Computed values

With r2SCAN+rVV10, we obtain for monoclinic cadmium monosulfide (space group No. 12) a crystal density of 4.30 g/cm3 and a cohesive energy per atom of 2.91 eV per atom. Measurements on CdS (P63mc) find a cohesive energy of 2.84 eV per atom (heats of formation). Measurements on CdS (greenockite, P63mc) find a density of 4.9 g/cm³ (298 K).
Calculations on SiOS3 (space group I-4) with r2SCAN+rVV10 yield a crystal density of 2.23 g/cm3, a decomposition energy (negative if stable) of 102 meV per atom and a cohesive energy per atom of 4.42 eV per atom.